compound, system, functional, remark, result
ferroelectric orthorhombic HfO2, "H–O complex (H_i–O_i), charge -3, C1 symmetry, local vibrational mode: the 2nd highest of 4", DFT-r2SCAN, -, deuterium isotopic shift Δν in the harmonic approximation (D substituted for the defect H) -359.6 cm^-1; harmonic H/D frequency ratio with the defect's H replaced by D 1.384
Si3N4/Al0.25Ga0.75N (polar faces), Ga atom (bonded to 3 N at 1.99 to 2.03 Å and 1 Si at 2.53 Å; 0.0 Å from the defect's centre; 0.5 Å into the Al0.25Ga0.75N from the interface at the metal face (0001) of Al0.25Ga0.75N) at a Ga dangling bond (backed by three N) (charge -1; 0.5 Å into the Al0.25Ga0.75N from the interface at the metal face (0001) of Al0.25Ga0.75N) in a stack, HSE06 ΔSCF, atoms' shifts narrowly missed their lab check; one small model of the interface; the defect has rebonded away from its first site, Ga 2p CLS vs. the same atom with the defect absent -0.40 eV